DFT results

monoclinic TiHf₂S₃Se₃ (space group Cm), (001)-plane biaxial strain: -0.75% by HSE06 -> calculated electronic band gap 0.8 eV
zinc-blende ZnS (space group F-43m) by r²SCAN -> calculated electronic band gap 2.7 eV [experiment: band gap = 3.6 eV (sphalerite)]
cubic antiperovskite Ba₃NAs, uniaxially strained by +0.5% along [111] by r²SCAN -> calculated electronic band gap 0.2 eV
ZnCdI₄, 2D sheet by revPBE -> calculated electronic band gap 2.3 eV
orthorhombic ScGeSbTe₄ (space group F222), ordered F222 structure by LDA -> calculated electronic band gap 0.0 eV
orthorhombic Co₅Rh₂Ru₂Ta₃ (space group Pmm2) by PBE -> calculated electronic band gap 0.0 eV
orthorhombic TaYO₄ (space group Pmn2₁) by LDA -> calculated electronic band gap 4.3 eV [experiment: TaYO4 (phase not stated): optical gap = 5.2 eV (luminescence excitation spectrum)]
rhombohedral Rb₂TeCl₃Br₃ (space group R3m) by PBE -> calculated electronic band gap 2.2 eV
monoclinic Nb₄TaP₅ (space group C2/m) by optB88-vdW -> calculated electronic band gap 0.0 eV
anatase-type ZrO₂, uniaxially strained by +1% along [001] by GW (G0W0@PBE) -> calculated electronic band gap 5.7 eV [experiment: unstrained ZrO2 (phase not stated): band gap = 5.8 eV (indirect)]
Cd2HgTe3 (space group P3m1), +2.25% shear strain between [1-100] and [11-20] by PBE0 -> calculated electronic band gap 1.3 eV
HfSeTe, sheet by HSE06 -> calculated electronic band gap 0.2 eV
Zr₂TiS₆, 2D sheet, εyy = +2.4%, other strain components zero, y in-plane and ⊥ shortest lattice vector by PBEsol -> calculated electronic band gap 0.6 eV
YScO3 (space group R-3c) by r2SCANh -> calculated electronic band gap 5.3 eV [experiment: YScO3 (phase not stated): band gap = 5.8 eV (film, co-sputtered on Ge)]
CuAu-ordered GaAlN₂, (001)-plane biaxial strain: +2% by PBEsol+D3 -> calculated electronic band gap 2.8 eV
rhombohedral Fe₂BiTiO₆ (space group R3) by revPBE -> calculated electronic band gap 0.0 eV